PBEsol gives GeSiO$_{4}$ [Cc] (under biaxial strain of -1% in the (100) plane) an electron band mass of 0.53 m_0.